{"compound": "amorphous Ga-Zn-O with Ga:Zn = 1:1", "system": "Ga atom (bonded to 4 O; 3.15 Å from the defect) at an O vacancy (charge +2; the missing O was bonded to 1 Ga and 2 Zn; nearest metals Ga at 2.3 Å, Zn at 2.4 Å, Zn at 2.9 Å, Ga at 2.9 Å and Ga at 3.1 Å)", "method": "r2SCAN meta-GGA", "remark": "such values missed their lab check; a learned potential made the glass", "⁷¹Ga C_Q [MHz]": 7.7, "asymmetry ηQ of the quadrupole coupling tensor": 0.18}
{"compound": "cubic Y2O3", "system": "Zn_Y defect, Y site type: 6 × O at mean 2.28 Å, spin polarization 1 μB at q = 0 and 0 μB at q = -1", "method": "HSE06 hybrid DFT", "remark": "the same atoms are lower as another defect; the carrier changes its orbital on the way; the host also self-traps holes; from an extrapolated curve; such barriers missed their lab check, and real ones can be far lower", "classical hole trapping barrier from configuration-coordinate potential energy curves, defect charge -1 before capture [eV]": 0.00}
{"compound": "clean (0001) face of hexagonal-phase La2O3", "system": "reaction La* + Htfac(g) → La(tfac)* + H* (on O) (tfac = trifluoroacetylacetonate) at a top La atom (originally bonded to 6 O), in-plane supercell area: 1.20 nm2", "method": "r²SCAN+rVV10", "remark": "not checked against measurements", "energy of reaction for ligand uptake [eV]": -2.12}
{"compound": "Si(110), with one H on each top Si atom", "system": "etch step F2(g) → F (on the site's neighbour Si) + F (on the site's own Si), with the surface's Si-Si parted (the first reaction of F2 near the Si-Si back bond of (*Si)(*SiH)SiF2; once the site has reacted with 1 HF), 1.25 nm² cell", "method": "HSE06-D3(BJ)//r²SCAN+rVV10 with a CCSD(T) cluster correction", "remark": "r2SCAN+rVV10 missed its lab check on barriers; another bond may react more easily; its electronic state is in doubt; the saddle may be that of another motion", "activation energy from the adsorbed state [eV]": 0.01, "TS energy relative to isolated reactants [eV]": -0.06, "energy barrier for the reverse reaction [eV]": 7.60, "overall reaction barrier, taken as the greatest climb from any state to one after it [eV]": 0.01}
{"compound": "Fe diffusion along the Σ7 (321)[-111] symmetric tilt grain boundary in fcc Al", "method": "r2SCAN meta-GGA", "remark": "this method missed its lab check; metastable, as the host can rebuild around the defect", "change in diffusion activation energy from bulk to boundary (direction of lowest activation energy) [eV]": -0.47, "activation energy in the easiest direction minus the bulk value, plus the segregation energy [eV]": -1.13}
{"compound": "a Si dangling bond (backed by three C) near the interface of SiO2 on the polar faces of 4H-SiC (model 3)", "system": "0.6 Å into the 4H-SiC from interface 1, the Si face, (0001), of 4H-SiC against SiO2, total charge 0, reaction: Si• + H2O → Si-OH + H", "method": "RPBE", "remark": "one path at one site in one model; the released atom ends up bonded, not free; not checked against measurements", "relative energy of the initial state (zero: separated neutral dangling bond and H2O gas molecule) [eV]": 0.27, "EFS relative to neutral DB + H2O(g) [eV]": -1.66}
{"compound": "beta-Ga2O3", "space_group": "C2/m, #12", "system": "Al_Ga-Fe_Ga associate, charge +1, spin 2, on the Ga site with 6 O at a mean 2.00 Å and the Ga site with 6 O at a mean 2.00 Å, about C1 symmetry, nucleus: Al with 6 O at 1.87 to 1.99 Å, part of the defect, 3.07 Å from the atom with the most spin", "method": "HSE06 hybrid DFT", "remark": "the ground state is unsure", "e²qQ/h of ²⁷Al [MHz]": 5.27, "asymmetry of the EFG tensor": 0.31, "net unpaired spin inside the atomic Voronoi polyhedron [electrons]": 0.003, "integrated s spin density inside the atomic PAW sphere [electrons]": 0.001, "local p-channel spin population (PAW-sphere projection) [electrons]": 0.001}
{"compound": "NiCp2 adsorbed on bare TiN(100)", "system": "adsorbed without dissociation, 0.86/nm²", "method": "r²SCAN+rVV10", "remark": "partly dissociated, with a bond stretched by over 18%; at best metastable, as a reacted form is lower in r2SCAN+rVV10", "shortest C_ads–Ti_surf bond distance [Å]": 2.52, "shortest Ni_ads–Ti_surf bond distance [Å]": 2.48, "shortest Ni_ads–N_surf bond distance [Å]": 1.84, "largest change in d(Ni–C) from the free to the adsorbed molecule [Å]": 2.020, "largest-magnitude change in C-C bond length on adsorption (signed) [Å]": -0.030, "largest change in d(C–H) from the free to the adsorbed molecule [Å]": 0.021}
{"compound": "Al_Zr–V_O pair at the 180° domain wall lying in the (010) plane of the polar o-phase (Pca2₁) of ZrO2", "system": "defect complex of charge +1 at (0, 0, 0) and (0.25, -0.25, -0.25) in the paraelectric parent cell, 3-coordinated O site, one per 54 Å² of wall, tetragonal pattern unreversed, polar layers unshifted, oxygen staying within its cation tetrahedron as the wall advances", "method": "r²SCAN on r²SCAN+rVV10 geometries", "remark": "not checked against measurements", "clean-wall barrier for an equal wall area [eV]": 0.056}
{"compound": "HF2⁻-induced splitting of MoO2(OH)-OMoO2OH (MoO3 model cluster) at its Mo–O bond under aqueous conditions", "system": "3 additional explicit waters, etchant concentration 1 mol L⁻¹, via initial coordination of the entering ligand to the metal, not the lowest route located", "method": "r²SCAN-D4/SMD//B3LYP-D4", "remark": "this method missed its lab check; the metal has fewer neighbors than in many solids, so may react far more easily than its film; the metal may hold too few waters; ωB97M-V's barriers on metals are below measured ones; forms with a further bridge, which can be much lower, were left out", "ΔG‡ at 25 °C (maximum rise in G from the reactants or any prior minimum) [kJ/mol]": 31.5}
{"compound": "zinc-blende ZnSe", "space_group": "F-43m", "system": "P on Se's site, net spin 0 μB at charge +1 and 1 μB at charge 0", "method": "HSE06 hybrid DFT", "remark": "such values missed their lab check", "Franck–Condon energy EFC in final charge state 0, from the ground-state geometry of initial charge state +1 [eV]": 2.54}
{"compound": "amorphous Ga-Zn-O with Ga:Zn = 1:2", "system": "Zn atom (bonded to 5 O; 2.77 Å from the defect) at interstitial H (charge +1; as a hydroxyl; nearest metals Zn at 2.3 Å, Zn at 2.5 Å, Ga at 2.6 Å, Zn at 2.8 Å and Zn at 2.9 Å)", "method": "r2SCAN meta-GGA", "remark": "such values missed their lab check; a learned potential made the glass", "zinc-67 quadrupolar coupling C_Q [MHz]": -24.3, "asymmetry ηQ of the quadrupole coupling tensor": 0.18}
{"compound": "Re-doped Σ9 (114)[1-10] symmetric tilt grain boundary in bcc W", "system": "solute on the W site 2.0 Å away from the interface plane, boundary area of 0.85 nm² per solute atom", "method": "r2SCAN meta-GGA", "remark": "this method missed its lab check", "impurity segregation energy with respect to the substitutional position in bulk W (negative = attractive) [eV]": -0.42}
{"compound": "amorphous In-Zn-O with In:Zn = 5:1", "system": "O atom (bonded to 3 In; 3.29 Å from the defect) at an O vacancy (charge +2; the missing O was bonded to 3 In; nearest metals In at 2.2 Å, In at 2.4 Å, In at 2.7 Å, Zn at 2.9 Å and In at 3.4 Å)", "method": "r2SCAN meta-GGA", "remark": "not checked against measurements; a learned potential made the glass; without the cell's charged background, about 0.2 eV higher per unit of positive charge; with the core hole its sign may differ", "O 1s binding energy shift without final-state effects, relative to the O average in the defect-free film [eV]": -0.40, "ΔEB(O 1s, initial state) with respect to the same site in the defect-free cell [eV]": 0.25}
{"compound": "V2N", "space_group": "P-31m, #162", "system": "silver diffusion by exchange with a vacancy, substitutional on the V site, paired with a V vacancy, chemical potentials limited by the elemental phases or spontaneous vacancy formation, competing compounds neglected", "method": "RPBE on r²SCAN geometries", "remark": "the same calculation in r2SCAN missed its lab check; diffusion in real samples may be far faster", "activation energy for diffusion including vacancy formation in the vanadium-rich limit [eV]": 4.73, "activation energy for diffusion including vacancy formation in the nitrogen-rich limit [eV]": 3.46}
{"compound": "transition state in the aqueous cleavage of the Ge-Si bond of GeH2(OH)-SiH3 (a cluster model of SiGe) by HF with H3O⁺", "system": "3 further explicit waters, etchant at 1 mol/L, its parts already together, direct path with no adduct; at this point: Ge-F forms, Ge-Si breaks and 3 H transfers", "method": "B3LYP-D4/C-PCM", "length of the Ge–Si bond to the leaving group [Å]": 3.061, "imaginary frequency magnitude [cm^-1]": 359, "bond-forming Ge–F distance [Å]": 1.850, "attack angle relative to the bond to the leaving group [°]": 168}